Calculated properties

r²SCAN run on rhombohedral AgHg3O6Sb in R-3c, no. 167 finished: Voigt–Reuss–Hill shear modulus = 25.23 GPa, Young's modulus (Voigt–Reuss–Hill average) = 65.86 GPa, second-order elastic constant C11 = 88.03 GPa, second-order elastic constant C12 = 38.27 GPa, second-order elastic constant C13 = 35.33 GPa, second-order elastic constant C33 = 115.8 GPa
MACE-MPA-0 (machine-learned potential) run on Hf3ZnO in Cmcm finished: Voigt–Reuss–Hill shear modulus = 65.34 GPa, Young's modulus (Voigt–Reuss–Hill average) = 172.8 GPa, highest Gamma-point phonon wavenumber of the calculated cell = 333.0 cm^-1, ν_H = 0.323, isotropic aggregate V_P = 4.456 km s⁻¹, transverse sound velocity v_t of the polycrystalline aggregate = 2.280 km s⁻¹
PET-MAD-S 1.6 (machine-learned potential) run on AuSnSb in Pbca finished: Voigt–Reuss–Hill shear modulus = 24.06 GPa, Young's modulus (Voigt–Reuss–Hill average) = 65.62 GPa, ν_H = 0.364, isotropic aggregate V_P = 3.431 km s⁻¹, transverse sound velocity v_t of the polycrystalline aggregate = 1.588 km s⁻¹, Debye temperature from elastic constants = 181.2 K
PET-OMat-S (machine-learned potential) run on tetragonal C4NbTa2Ti in I-4m2, no. 119 finished: Voigt–Reuss–Hill shear modulus = 176.1 GPa, Young's modulus (Voigt–Reuss–Hill average) = 440.8 GPa, second-order elastic constant C11 = 611.3 GPa, second-order elastic constant C12 = 139.4 GPa, second-order elastic constant C13 = 138.6 GPa, second-order elastic constant C33 = 603.3 GPa
WC run on Ca3PClBr2 in P4/mmm finished: Voigt–Reuss–Hill shear modulus = 26.53 GPa, Young's modulus (Voigt–Reuss–Hill average) = 65.47 GPa, second-order elastic constant C11 = 99.30 GPa, second-order elastic constant C12 = 14.02 GPa, second-order elastic constant C13 = 12.16 GPa, second-order elastic constant C33 = 93.95 GPa
SevenNet-0 (machine-learned potential) run on cubic Mg6O8Sn in Fm-3m, no. 225 finished: Voigt–Reuss–Hill shear modulus = 66.80 GPa, Young's modulus (Voigt–Reuss–Hill average) = 170.6 GPa, second-order elastic constant C11 = 186.4 GPa, second-order elastic constant C12 = 98.17 GPa, second-order elastic constant C44 = 88.19 GPa, ν_H = 0.277
GFN1-xTB (tight binding) run on trigonal CGe5Si6 in P31m, no. 157 finished: Voigt–Reuss–Hill shear modulus = 45.40 GPa, Young's modulus (Voigt–Reuss–Hill average) = 116.8 GPa, ΔE_mix vs. P63mc SiC and P63mc SiGe = 36.65 meV atom⁻¹, ν_H = 0.286, empirical-model Hv = 6.855 GPa, isotropic aggregate V_P = 6.433 km s⁻¹
EAM (force field) run on orthorhombic Co6CuTi5 in Immm, no. 71 (remark: doubtful: it relaxed to a cell whose proportions differ from the given one's by over 8%) finished: Voigt–Reuss–Hill shear modulus = 41.62 GPa, Young's modulus (Voigt–Reuss–Hill average) = 113.7 GPa, ν_H = 0.366, isotropic aggregate V_P = 5.454 km s⁻¹, transverse sound velocity v_t of the polycrystalline aggregate = 2.510 km s⁻¹, Debye temperature from elastic constants = 351.4 K
MACE-MPA-0 (machine-learned potential) run on orthorhombic CoNi3Si4Yb2 in C222, no. 21 finished: Voigt–Reuss–Hill shear modulus = 58.80 GPa, Young's modulus (Voigt–Reuss–Hill average) = 149.1 GPa, highest Gamma-point phonon wavenumber of the calculated cell = 350.9 cm^-1, ΔE_mix vs. I4/mmm YbNi2Si2 and I4/mmm YbCo2Si2 = -0.163 meV atom⁻¹, ν_H = 0.268, isotropic aggregate V_P = 4.933 km s⁻¹
PET-OMat-S (machine-learned potential) run on hexagonal BaNi3Zn2 in P6/mmm, no. 191 finished: Voigt–Reuss–Hill shear modulus = 40.04 GPa, Young's modulus (Voigt–Reuss–Hill average) = 103.9 GPa, second-order elastic constant C11 = 129.1 GPa, second-order elastic constant C12 = 54.31 GPa, second-order elastic constant C13 = 61.87 GPa, second-order elastic constant C33 = 158.6 GPa
MACE-MPA-0 (machine-learned potential) run on hexagonal CuNb2Zn3 in P6_3/mmc, no. 194 finished: Voigt–Reuss–Hill shear modulus = 62.43 GPa, Young's modulus (Voigt–Reuss–Hill average) = 163.3 GPa, second-order elastic constant C11 = 217.2 GPa, second-order elastic constant C12 = 104.4 GPa, second-order elastic constant C13 = 102.3 GPa, second-order elastic constant C33 = 222.6 GPa
MACE-MPA-0 (machine-learned potential) run on monoclinic ordered GeTe0.5S1.5 in C2, no. 5 finished: Voigt–Reuss–Hill shear modulus = 12.60 GPa, Young's modulus (Voigt–Reuss–Hill average) = 31.49 GPa, highest Gamma-point phonon wavenumber of the calculated cell = 350.8 cm^-1, ΔE_mix vs. I-42d GeS2 and I-42d GeTe2 = 5.125 meV atom⁻¹, ν_H = 0.250, isotropic aggregate V_P = 3.220 km s⁻¹